DFT results

atomic C coadsorbed with acetylacetonate on Mo(110) (acac preadsorbed at 2.3 per nm²) (1.75 nm² cell, acac: acetylacetonate) was studied in rev-vdW-DF2 (remark: the layer has a lower arrangement that the search missed), where its nearest-neighbour C_ads–Mo_surf distance equals 1.98 Å.